Computed values

hydroxylated monoclinic ZrO2(-111) surface (4.5 bridging OH/nm²), Cl atom (in BCl2; bonded to B, and to Zr of the surface; one of 2 alike) of the adsorbed product of the step O-H* + BCl3 → O-BCl2* + HCl, at a coverage of 0.75/nm² / r2SCAN on r2SCAN+rVV10 geometries (remark: the product may have lower forms) / Q_Bader of Cl (ground state): -0.69 e / Q_Bader of Cl (final state, incl. core-hole charge): 0.03 e / adsorbate Bader electron gain in the core-hole state (overstates charge transfer): 0.25
2×1-reconstructed Si(100) slab with both atoms of every dimer singly Cl-terminated, Cl atom (in AlCl2; bonded to Al; one of 2 alike) of reacted AlMeCl2 (split into AlCl3 (with Cl from the slab, with no bond to the surface) and CH3 (on Si)), at a coverage of 0.85/nm² / r2SCAN on r2SCAN+rVV10 geometries (remark: other products may be lower) / Q_Bader of Cl (ground state): -0.79 e / Q_Bader of Cl (final state, incl. core-hole charge): 0.04 e / adsorbate Bader electron gain in the core-hole state (overstates charge transfer): 0.17